Computed values

When tetragonal (P4mm) PbTiO3(001) sandwiched between RuO2-terminated SrRuO3(001) electrodes under short-circuit conditions (17 cation planes thick, ending in PbO, cubic perovskite SrRuO3 strained to fit the film, abrupt single-domain model, with La in place of all the outermost cations at its top interface, polarized away from the top interface, reached by spontaneous reversal from the opposite polarity) is calculated with r2SCAN+rVV10 (remark: not checked against measurements; sensitive to spin; carriers spilled into the film in r2SCAN+rVV10, so barriers and fields reflect a pinned band edge, not the interface), the electric displacement field in the film's middle is 77.2 μC/cm².